Simulation summary

- clean Si(001)-2×1, calculated in a cell of four dimers, reaction Si2H6(g) → SiH3* + SiH3* (dissociative adsorption; the two halves go to facing atoms of two dimer rows) at whichever two nearby dimer atoms give the lowest path (bare Si and bare Si), 1.18 nm² slab cell: r2SCAN+rVV10 ZPE contribution to the surface reaction barrier Ea, referenced to the adsorbed reactant 0.00 eV, change in the transition-state energy on including ZPE, versus separated reactants 0.03 eV, ΔZPE_ads before reaction 0.02 eV
- stepped 4H-SiC(0001̄) surface with bilayer steps, H-terminated except at the reaction site, reaction PH3(g) → PH2* + H* (dissociative adsorption; PH2 goes to the Si atom and H to the C atom) at an atom of a step's edge and the lower terrace's nearest (bare Si and bare C), 2.62 nm² slab cell: r2SCAN+rVV10 ZPE contribution to the surface reaction barrier Ea, referenced to the adsorbed reactant -0.05 eV, change in the transition-state energy on including ZPE, versus separated reactants 0.08 eV, ΔZPE_ads before reaction 0.13 eV, zero-point vibrational energy (ZPVE) correction to the reaction energy of the product relative to the separated reactants 0.17 eV